Crystal & Case & Method & Remark & Result \\
\hline
Cu$_2$O(100) with 5.6×10¹⁴ cm⁻² bridging OH (copper native oxide model) & reaction Ru(EtCp)(NC4H4) → Ru(NC4H4)* + EtCp* (Ru(EtCp)(NC4H4) = (ethylcyclopentadienyl)(pyrrolyl)ruthenium), 1.43 nm² cell & rev-vdW-DF2//r²SCAN+rVV10 & not checked against measurements & final-state energy with products adsorbed, relative to reactants at infinite separation 1.45 eV \\
Si(100)-(2×1), with one Cl on each dimer atom & reaction Ge2H6 → GeH2(GeH3)* + H* (opening one of the surface's Si-Si bonds), 1.18 nm² cell & HSE06-D3(BJ)//r²SCAN+rVV10 & not checked against measurements & final-state energy with products adsorbed, relative to reactants at infinite separation 0.39 eV \\
amorphous SiO$_2$ with 4.1 OH/nm² & reaction [C4H12NSi]* + Ru(cymene)(chd) → [C4H12NSi]Ru(cymene)* + chd (Ru(cymene)(chd) = (1,3-cyclohexadiene)(p-cymene)ruthenium) at a full inhibitor layer of bis(dimethylamino)dimethylsilane (bound by SiMe2(NMe2)2 + H* → SiC4H12N* + C2H7N; 2.1 per nm²), 1.45 nm² cell & rev-vdW-DF2//r²SCAN+rVV10 & not checked against measurements; a spectator ligand has slipped on or left its metal; one patch of a glass that a learned potential made; the slab has a lower form & reaction energy between isolated reactants and isolated products 2.54 eV \\
clean (110) surface of molybdenum & reaction MoO2Cl2 → MoO2Cl* + Cl* at a full inhibitor layer of methanesulfonic acid (bound by MeSO3H → CH3SO3* + ½ H2; 5.9 per nm²), less one molecule per cell,, 1.54 nm² cell & rev-vdW-DF2//r²SCAN+rVV10 & not checked against measurements; the inhibitors move aside, over an unknown barrier; the reference layer relaxed to a lower form & final-state energy with products adsorbed, relative to reactants at infinite separation -0.49 eV \\
Ni(acac)2* + H* → Ni(acac)* + Hacac* on Ni(111) & Hacac: acetylacetone (enol), acac: acetylacetonate & optB88-vdW//rev-vdW-DF2 & this method puts whole depositions too far uphill & reaction energy with each species adsorbed separately 0.71 eV \\
reaction (Cp)* → cyclo[CCHCHCHCH]* + H* on Si-terminated C54-TiSi2(111) & - & rev-vdW-DF2 & not checked against measurements; the surface itself rearranges & reaction energy with each species adsorbed separately 0.05 eV \\
clean (111) surface of copper & reaction HfCp2Cl2 → Hf(C5H5)2Cl* + Cl* (HfCp2Cl2 = dichlorobis(cyclopentadienyl)hafnium), 0.88 nm² cell & optB88-vdW//r²SCAN+rVV10 & not checked against measurements & final-state energy with products adsorbed, relative to reactants at infinite separation -0.48 eV \\
amorphous TiO$_2$ with 4.1 OH/nm² & reaction O-H* + MoCl5 → O-MoCl4* + HCl at a full inhibitor layer of bis(dimethylamino)dimethylsilane (bound by SiMe2(NMe2)2 + H* → SiC4H12N* + C2H7N; 2.0 per nm²), 1.46 nm² cell & HSE06-D3(BJ)//r²SCAN+rVV10 & not checked against measurements; one patch of a glass that a learned potential made & final-state energy with products adsorbed, relative to reactants at infinite separation -1.22 eV; reaction energy between isolated reactants and isolated products -0.87 eV \\
Ir(CH$_2$CHCH$_2$)(CO)$_3$ + O → Ir(CH$_2$CHCH)(CO)$_3$ + OH reaction with all species adsorbed on Ir(211) & - & RPBE//rev-vdW-DF2 & this method puts whole depositions too far uphill & reaction energy with each species adsorbed separately -0.79 eV \\
the reaction Ti(CH2)Cl3* → TiCl3* + CH2* on Al-terminated Al3Ti(110) & - & RPBE//rev-vdW-DF2 & this method puts whole depositions too far uphill & reaction energy with each species adsorbed separately 0.06 eV \\
reaction of adsorbed NH$_2$ with adsorbed O to give adsorbed NH and adsorbed OH on Ni-terminated δ-Ni$_2$Si(100), indexed with b < a < c & - & optB88-vdW//rev-vdW-DF2 & not checked against measurements & reaction energy with each species adsorbed separately 0.50 eV \\
the reaction CH2CCC* + O* → CHCCC* + OH* on Ru(0001) & - & rev-vdW-DF2 & not checked against measurements & reaction energy with each species adsorbed separately 0.61 eV \\
Nb(110) with 4.9 Cl per nm² on its terrace & etch step *NbOCl2 + *Cl → NbOCl3(g) (the Nb is an adatom, and takes Cl from the terrace), 1.23 nm² cell & rev-vdW-DF2//r²SCAN+rVV10 & not checked against measurements; the initial surface has a lower form & ΔE$_{rxn}$ (to separated products) 4.31 eV; reaction energy with the products still adsorbed -0.17 eV \\
the reaction SiHOC(CH3)(CHC(CH3)(O))* → acac* + SiH* on Ni/Si-terminated NiSi(010) (axes b < a < c) & acac: acetylacetonate & optB88-vdW//rev-vdW-DF2 & not checked against measurements & reaction energy with each species adsorbed separately -0.57 eV \\
reaction Mo(N(CH3)2)3(NH)* → Mo(N(CH3)2)3* + NH* on Mo/N-terminated β-Mo2N(001) & - & rev-vdW-DF2 & this method puts whole depositions too far uphill & reaction energy with each species adsorbed separately -0.19 eV \\
reaction Ni(CH3CH(CH2)CH3)Cl* → NiCl* + CH3CH(CH2)CH3* on Al/Ni-terminated NiAl(110) & - & RPBE//rev-vdW-DF2 & this method puts whole depositions too far uphill & reaction energy with each species adsorbed separately 0.50 eV \\